monoclinic Ta6MoC7 (C2/m), substitutional hafnium on the tantalum site (HfTa) (site 1 of 3), sublattice concentration 1/18
functional: r²SCAN
density of states within about 0.4 eV of the Fermi level: 0.320 states/eV per atom

cubic Fr2AgTlI6 (Fm-3m), substitutional magnesium on the thallium site (MgTl), sublattice concentration 1/4
functional: r²SCAN
remark: doubtful
density of states within about 0.4 eV of the Fermi level: 0.553 states/eV per atom

tetragonal Hf2Ge (I4/mcm), substitutional tungsten on the germanium site (WGe), sublattice concentration 1/8
functional: r²SCAN+SOC
density of states within about 0.4 eV of the Fermi level: 0.627 states/eV per atom

PdAl (P213), Fe substituting for Al, 1 in 16
functional: r²SCAN+rVV10
density of states within about 0.4 eV of the Fermi level: 0.282 states/eV per atom
spin polarisation near the Fermi level: 1.99 %
net spin moment of the cell: 3.966 μB
largest spin moment on one atom: 3.487 μB